KTlS (P2_1/m, No. 11) was studied in r2SCAN, where its reciprocal of the direction-averaged inverse hole effective mass equals 0.972 m0.
Within r2SCAN, Nb2CoIrPb2 (P-4m2) is found to have an arithmetic mean of the Voigt and Reuss shear moduli of 60.54 GPa, a Hill-averaged Young's modulus of 161.5 GPa, a mixing energy relative to NbIrPb and NbCoPb in the F-43m structure of 14.32 meV per atom, a Voigt-Reuss-Hill Poisson ratio ν_VRH of 0.334, a polycrystalline longitudinal sound velocity of 4.480 km s⁻¹ and an aggregate shear-wave velocity VS of 2.240 km s⁻¹.
A neutral Zr vacancy defect (next to 4 P) in Zr4GeP2 (P2_1/m, No. 11) (28-atom simulation cell, with respect to the elemental phases) was studied in optB88-vdW (remark: doubtful: it includes the strain energy of another functional's geometry), where its defect formation energy equals 3.0 eV.
Cu substituting for Al in Co2AlSi2 (P-3m1) (1 in 6) was studied in LDA (remark: doubtful: it includes the strain energy of another functional's geometry), where its substitution energy equals 1.4 eV.
Within LDA, Ti5Nb5Si6 (Cm, No. 8) is found to have an average DOS within approximately ±0.4 eV of the Fermi level of 0.809 states/eV per atom.
A (1 1 0) slab of Mg3VRh4 (P4/mmm, No. 123) (film 6.5 angstroms in thickness) was studied in r2SCAN, where its nearest-neighbor distance averaged over all atoms equals 2.570 Å, its slab thickness between the outermost nuclei equals 4.622 Å and its shortest interatomic distance equals 2.437 Å.
The (101) surface of ThCr2Si2-type RbCo2Se2 (I4/mmm) (11.0 Å film) was studied in HSE06 (remark: doubtful: it includes the strain energy of another functional's geometry), where its specific surface energy equals 0.3 J m-2.
Within PBEsol, a neutral Cu-on-Ag antisite in AgCu5 (P4/mmm) (54-atom cell, Ag-rich) is found to have a defect formation energy of -0.2 eV.
A neutral Si vacancy (site 7 of 9) in Ge7Si9 (Cm) (48-atom cell) was studied in r2SCAN, where its average outward displacement of the defect's nearest neighbors equals -0.177 Å and its maximum host-atom displacement Δr_max equals 0.375 Å.
Within HSE06+D3, Ba4Te3SeS4 (Cm, No. 8) is found to have a calculated band gap of 1.2 eV.
A substitutional Bi impurity at the Sc site (next to 3 Sb, 2 Sc and 3 Te) in Sc10Sb3Te3 (P-62m, No. 189) (1/20 substitution) was studied in PBEsol, where its substitution energy equals 2.1 eV.
A substitutional K impurity at the Cs site in Cs2MoCl4Br2 (I4/mmm, No. 139) (1/8 substitution) was studied in r2SCAN+D3(BJ)-ATM, where its net magnetic moment of the simulation cell (spin only) equals 8 Bohr magnetons and its maximum spin magnetic moment on a single atom equals 1.495 Bohr magnetons.
Within HSE12, a (1 1 0) slab of ordered Fe2Ga0.5Al2.5 (P4/mmm, No. 123) (film 4.1 angstroms in thickness) (remark: doubtful) is found to have an E_vac − EF of 4.4 eV.
Within r2SCAN, FeCo20Pd9 (P31m, No. 157) is found to have an average DOS within approximately ±0.4 eV of the Fermi level of 0.853 states/eV per atom, a spin polarisation of the electronic states near the Fermi level of -68.47 % and a maximum spin magnetic moment on a single atom of 3.223 Bohr magnetons.
Within LDA, CaScCu2Ge2 (P-3m1, No. 164) (remark: doubtful: it includes the strain energy of another functional's geometry) is found to have a formation enthalpy of -0.6 eV per atom.
Within LDA, ZrMo3S8 (Imm2, No. 44) is found to have an average DOS within approximately ±0.4 eV of the Fermi level of 0.308 states/eV per atom.
Cu2CdGeSeTe3 (Cm) was studied in PET-OMat-S (machine-learned potential), where its formation enthalpy equals -0.2 eV per atom.
Hf3Co4Si4 (Immm, No. 71) was studied in r2SCAN, where its lattice parameter a equals 3.738 Å, its unit-cell parameter b equals 6.412 Å and its unit cell dimension c equals 12.52 Å.
A (0 0 1) slab of YAu2 (I4/mmm, No. 139) (film 4.5 angstroms in thickness) was studied in r2SCAN, where its specific surface energy equals 1.2 J m-2.
Within PBEsol, CdPbTa2O7 (Imma) is found to have a formation enthalpy of -2.4 eV per atom.
Within PBEsol, Ba2IrCuS4O2 (C2/m, No. 12) is found to have a mean nearest-neighbour distance of O of 1.873 Å and a mean nearest-neighbour distance of S of 2.223 Å.
A (11-20) slab of YScSe2 (R3m, No. 160) (film 5.7 angstroms in thickness) was studied in PBEsol, where its E_vac − EF equals 3.2 eV.
Within BLYP, a (0 0 1) slab of Sr2Au (Pnnm, No. 58) (film 4.5 angstroms in thickness) is found to have an E_vac − EF of 2.5 eV.
Within r2SCAN, LiSrBO3 (P21/c) is found to have a formation enthalpy of -2.9 eV per atom.